epsilon-Co₃N was studied in DFT-r2SCAN (remark: not an altermagnet), where its degree of spin polarisation of a current flowing in the best direction equals 0.00 %, its maximum altermagnetic splitting ΔE_max equals 0.00 eV and its average altermagnetic spin splitting equals 0.000 eV.
monoclinic Bi₄V₂O₁₁ in P2₁/c, #14 was studied in r²SCAN+U (remark: not an altermagnet), where its degree of spin polarisation of a current flowing in the best direction equals 0.00 %, its maximum altermagnetic splitting ΔE_max equals 0.00 eV and its average altermagnetic spin splitting equals 0.000 eV.
monoclinic CuMnO₂ in C2/m, #12 was studied in r²SCAN+U (remark: not an altermagnet), where its degree of spin polarisation of a current flowing in the best direction equals 0.00 %, its maximum altermagnetic splitting ΔE_max equals 0.00 eV and its average altermagnetic spin splitting equals 0.000 eV.
delafossite CuFeO₂ was studied in r²SCAN+U (remark: not an altermagnet), where its degree of spin polarisation of a current flowing in the best direction equals 0.00 %, its maximum altermagnetic splitting ΔE_max equals 0.00 eV and its average altermagnetic spin splitting equals 0.000 eV.